{"formula": "YAl₃O₆", "sg": "R3", "xc": "DFT (PBEsol)", "remark": "doubtful: it includes the strain energy of another functional's geometry", "formation energy from the elements [eV/atom]": -3.14}
{"formula": "SnSiGe4N8", "sg": "Pm", "xc": "PET-OMAD-S (machine-learned potential)", "formation energy from the elements [eV/atom]": -0.25}
{"formula": "rock-salt lead monosulfide", "xc": "DFT (PBE)", "formation energy from the elements [eV/atom]": -0.56, "experiment": "formation enthalpy -100.4 kJ/mol, or -0.5203 eV/atom (298 K)"}
{"formula": "TaVC₂", "sg": "R3̄m", "xc": "DFT (r2SCAN)", "formation energy from the elements [eV/atom]": -0.64}
{"formula": "TiMnGa₂", "sg": "Pmmm", "xc": "MACE-MPA-0 (machine-learned potential)", "formation energy from the elements [eV/atom]": -0.31}
{"formula": "In₇Bi", "sg": "P6̄m2", "xc": "PBE+D3", "remark": "doubtful: it includes the strain energy of another functional's geometry", "formation energy from the elements [eV/atom]": 0.01}
{"formula": "TiMo2SnS8", "sg": "C2/m", "xc": "DFT (PBE)", "formation energy from the elements [eV/atom]": -0.67}
{"formula": "Sn2Ge2S4Te3Se", "case": "sheet", "xc": "DFT (PBE)", "formation energy from the elements [eV/atom]": -0.15}
{"formula": "MgZn₂As₂P₄", "sg": "P4̄2m", "xc": "PET-MAD-S 1.6 (machine-learned potential)", "formation energy from the elements [eV/atom]": 0.02}
{"formula": "tavorite FeSO₄F", "sg": "C2/c", "xc": "DFT (r2SCAN)", "remark": "not the ground state", "formation energy from the elements [eV/atom]": -1.72}
{"formula": "clinocervantite (antimony dioxide)", "xc": "DFT (PBEsol)", "formation energy from the elements [eV/atom]": -1.41, "experiment": "Sb2O4 (orthorhombic, Pna21): formation enthalpy -908 kJ/mol, or -1.57 eV/atom"}
{"formula": "In4Ga2Al2Sb3As5", "sg": "Cm", "xc": "PET-OMAD-S (machine-learned potential)", "formation energy from the elements [eV/atom]": -0.18}